DFT results

formula, symmetry, case, method, remark, result
SnMgBa2Te4, P2/m, -, DFT-r2SCAN, -, shear modulus 19 GPa; Young's modulus 49 GPa
SnMg2SiP4 (100), I-4, -, r2SCAN+rVV10, -, surface energy 1.17 J/m²
B9C2N9, R3m, -, r2SCAN+rVV10, -, magnetic moment 0.00 μB per atom
ThAuIn, F-43m, -, r2SCANh, -, volume 27.2 Å³ per atom
GaBiO3, P4mm, -, r2SCAN+D4, -, density 8.57 g/cm³; energy above competing phases 27 meV/atom
Nb2Ta3O11ClF, Pmmn, -, r2SCAN+D4, -, density 6.14 g/cm³; energy above competing phases 69 meV/atom; states at Fermi level 0.20 per eV per atom
TmTaO4, P2/c, interstitial H, DFT-r2SCAN, 4f moments left out, binding energy of one added H atom -2.29 eV; volume that one added H atom takes up 5.9 Å³; change of the cell's net moment with one H atom added 1 μB
Ti9O2N8, P-1, (114) surface, DFT-r2SCAN, -, work function 2.84 eV
InBeMgCuTe4, I-4, -, r2SCAN+rVV10, -, volume 28.6 Å³ per atom
HgTi4Hf2C4Cl3 (0001), P-3m1, -, DFT-r2SCAN, -, adsorption energy of whole H2O in r2SCAN -0.67 eV
PrNiRhAs2, P4/nmm, compare: mixture, DFT (LDA), 4f moments left out, largest moment on an atom in LDA 0.00 μB
HgSb2O6, P-31m, -, HSEsol, -, formation energy -1.22 eV per atom